Computed values

At the r2SCAN, of the electrons alone, at long wavelengths level, Na2WSe4 [Pnma] shows a birefringence Δn of 0.099 and a refractive index of 2.192.
At the HSE06, of the electrons alone, at long wavelengths level, KScO2 [R-3m] shows a birefringence Δn of 0.136 and a refractive index of 1.841.
According to r2SCAN, of the electrons alone, at long wavelengths, NaAuSe [I4/mmm] has a birefringence Δn of 0.430 and a refractive index of 2.117.
At the r2SCAN, of the electrons alone, at long wavelengths level, NaCuThTeS2 [Cmcm] shows a birefringence Δn of 0.575.
At the r2SCAN, of the electrons alone, at long wavelengths level, LiInTe2 [I222] shows a birefringence Δn of 0.383 and a refractive index of 2.715.
According to r2SCAN, of the electrons alone, at long wavelengths, AuScSe2 [R-3m] has a birefringence Δn of 0.415 and a refractive index of 2.811.
At the r2SCAN, of the electrons alone, at long wavelengths level, hexagonal Cs2NaGaF6 shows a birefringence Δn of 0.007 and a refractive index of 1.498.
According to r2SCAN, of the electrons alone, at long wavelengths, demicheleite-(I) (BiSI) has a birefringence Δn of 0.649 and a refractive index of 2.947.
According to r2SCAN, of the electrons alone, at long wavelengths, Cu2ZnCl4 [I-42m] has a birefringence Δn of 0.011 and a refractive index of 1.931.
At the r2SCAN, of the electrons alone, at long wavelengths level, InSb2S4I [C2/m] shows a birefringence Δn of 0.546 and a refractive index of 3.169.
According to r2SCAN, of the electrons alone, at long wavelengths, Na2CuAlP2 [Ibam] has a birefringence Δn of 0.489.
Experiment gives LiInSe2 (Pna21) a refractive index of 2.2015 (single crystal, at 10000 nm, least principal value, as-grown crystal, n_X). According to r2SCAN, of the electrons alone, at long wavelengths, LiInSe2 [R-3m] has a birefringence Δn of 0.248 and a refractive index of 2.710.